DFT results

r²SCAN molecular dynamics gives the Mo recoil in molybdenum disulphide (2H polytype, coordinated by 6 S, 150-atom supercell, T = 0 K, r2SCAN+rVV10 lattice parameters, recoil direction about 3° from [-1010] and 38° from the direction to a bonded neighbor, impact parameter 1.5 Å with the S atom 1.9 Å ahead, single trajectory at a recoil energy of 42.8 eV) a potential energy over the perfect crystal's (at 6.14 fs) of 4.44 eV, a potential energy over the perfect crystal's (at 10.11 fs) of 10.50 eV, a potential energy over the perfect crystal's (at 14.62 fs) of 15.00 eV, a potential energy over the perfect crystal's (at 19.99 fs) of 16.05 eV, a potential energy over the perfect crystal's (at 31.39 fs) of 19.42 eV and a potential energy over the perfect crystal's (at 45.82 fs) of 23.11 eV.
r2SCAN gives a recoiling Si atom in Si2N2O (sinoite structure, axes c < b < a, bonded to 3 N and 1 O, 200-atom cell at 0 K, kicked along [0.4 -1 0.14], 32° from pointing at a bonded neighbour, on a line that passes 0.5 Å from the Si atom 3.0 Å ahead, one trajectory after a recoil of 56.3 eV) (remark: not checked against measurements) a potential energy over the perfect crystal's (at the trajectory's highest frame) of 43.69 eV.
PBEsol on r²SCAN geometries predicts that the C recoil in hexagonal silicon carbide (P6<sub>3</sub>mc) (4H, [-1 0.52 0.48 0.73] PKA from one of the symmetry-inequivalent sites, CN = 4 (Si), 192-atom box, 0 K, E<sub>PKA</sub> = 27.1 eV, 45° off a NN direction, impact parameter b = 0.9 Å for Si at 4.3 Å downrange, single run) (remark: not checked against measurements) has a potential energy over the perfect crystal's (at the trajectory's highest frame) of 21.37 eV.
r²SCAN molecular dynamics gives the O recoil in hafnia (m-phase (baddeleyite, a < b < c, β = 99°), PKA coordinated by 4 Hf, 192 atoms, T = 0 K, recoil along [1 0.58 -0.25] at 31° to a bonded-neighbour direction, passing 1.0 Å from the O atom 2.8 Å downrange, one trajectory, E<sub>PKA</sub> = 35.7 eV) a potential energy over the perfect crystal's (at 2.71 fs) of 2.46 eV, a potential energy over the perfect crystal's (at 3.8 fs) of 5.39 eV, a potential energy over the perfect crystal's (at 5.49 fs) of 12.00 eV, a potential energy over the perfect crystal's (at 8.7 fs) of 15.57 eV, a potential energy over the perfect crystal's (at 12.39 fs) of 13.14 eV and a potential energy over the perfect crystal's (at 18.52 fs) of 19.00 eV.
r2SCAN predicts that the Ga recoil in hexagonal gallium(III) nitride (P6<sub>3</sub>mc) (hexagonal wurtzite lattice, struck atom bound to 4 nitrogen atoms, cell of 192 atoms at 0 K, a single 61.6 eV recoil in the [-0.73 1 -0.27 -0.28] direction, 43° from heading straight for a bonded atom, initial line of flight missing the nitrogen atom 3.6 Å ahead by 1.0 Å) (remark: not checked against measurements) has a potential energy over the perfect crystal's (at the trajectory's highest frame) of 47.34 eV.
PBEsol on r²SCAN geometries gives the P recoil in cubic gallium(III) phosphide (F-43m) (E<sub>PKA</sub> = 14.3 eV, single run, coordination 4 Ga, 144-atom box, 0 K, recoil angle ≈3° to [-1-1-1] and 3° to a PKA-to-neighbor bond vector, impact parameter b = 0.1 Å for Ga 2.4 Å ahead) (remark: not checked against measurements; the pseudopotentials are a few % off in the closest collision) a potential energy over the perfect crystal's (at the trajectory's highest frame) of 10.41 eV.
r2SCAN gives a recoiling Sb atom in GaSb (F-43m) (bonded to 4 Ga, 144-atom cell at 0 K, kicked along [-0.08 -1 -0.75], 33° from pointing at a bonded neighbour, on a line that passes 0.7 Å from the Sb atom 4.3 Å ahead, one trajectory after a recoil of 17.2 eV) (remark: not checked against measurements) a potential energy over the perfect crystal's (at the trajectory's highest frame) of 13.60 eV.
RPBE on r²SCAN geometries predicts that a recoiling As atom in AlAs (F-43m) (bonded to 4 Al, 144-atom cell at 0 K, kicked along [1 0.08 0.09], 55° from pointing at a bonded neighbour, on a line that passes 1.5 Å from the Al atom 4.5 Å ahead, one trajectory after a recoil of 14.3 eV) (remark: not checked against measurements) has a potential energy over the perfect crystal's (at the trajectory's highest frame) of 10.68 eV.
RPBE on r²SCAN geometries gives the N recoil in boron nitride (hexagonal BN structure, atom with 3 B neighbours, 192 atoms at 0 K, lattice from r2SCAN+rVV10, recoil direction [0.16 -1 0.84 0.47] (60° from a bond), passing 1.0 Å from the N atom 4.2 Å along the path, one run with a 24.8 eV recoil) (remark: not checked against measurements) a potential energy over the perfect crystal's (at the trajectory's highest frame) of 18.47 eV.
r²SCAN molecular dynamics predicts that the Te recoil in antimony(III) telluride (tetradymite, 140-atom cell, T = 0 K, lattice relaxed with r2SCAN+rVV10, knock-on atom with 3 Sb neighbours, launched along [0.09 0.91 -1 0.08], 16° from pointing straight at a bonded neighbour, 0.8 Å miss distance from the Sb atom 2.9 Å ahead, one MD trajectory, recoil energy 17.2 eV) has a potential energy over the perfect crystal's (at 7.4 fs) of 0.40 eV, a potential energy over the perfect crystal's (at 11.89 fs) of 1.31 eV, a potential energy over the perfect crystal's (at 16.55 fs) of 3.17 eV, a potential energy over the perfect crystal's (at 24.46 fs) of 7.60 eV, a potential energy over the perfect crystal's (at 35.33 fs) of 6.35 eV and a potential energy over the perfect crystal's (at 53.07 fs) of 5.97 eV.
PBEsol on r²SCAN geometries gives a recoiling Al atom in AlF3 (α-AlF3 structure, bonded to 6 F, 176-atom cell at 0 K, kicked about 3° off [11-20], 38° from pointing at a bonded neighbour, on a line that passes 0.2 Å from the Al atom 4.8 Å ahead, one trajectory after a recoil of 61.6 eV) (remark: not checked against measurements) a potential energy over the perfect crystal's (at the trajectory's highest frame) of 39.05 eV.
r²SCAN molecular dynamics predicts that the W recoil in tungsten diselenide (2H phase, Se coordination 6, 150 atoms, 0 K, r2SCAN+rVV10 a and c, Miller-Bravais recoil direction [-1 0.5 0.5 0.29], 24° from the nearest bond, impact parameter 1.0 Å relative to the Se atom 2.3 Å ahead, one trajectory, recoil energy 35.7 eV) has a potential energy over the perfect crystal's (at 95.71 fs) of 23.51 eV, a potential energy over the perfect crystal's (at 144.13 fs) of 25.36 eV, a potential energy over the perfect crystal's (at 210.34 fs) of 26.62 eV, a potential energy over the perfect crystal's (at 314.38 fs) of 26.01 eV, a potential energy over the perfect crystal's (at 471.88 fs) of 24.47 eV and a potential energy over the perfect crystal's (at 704.38 fs) of 21.75 eV.
r²SCAN molecular dynamics predicts that the O recoil in IGZO (Ga/Zn-ordered layered cell with b shortest and c longest, coordinated by 2 Ga and 2 Zn, 182-atom cell, 0 K, kick direction [0.39 -1 -0.17], 62° off the closest bond direction, missing the O atom 4.2 Å downrange by 0.5 Å, one MD trajectory at 14.3 eV recoil energy) (remark: may be off, as a trajectory didn't conserve energy well; may depend on the k-points and the cell's size) has a potential energy over the perfect crystal's (at 312.65 fs) of 9.23 eV.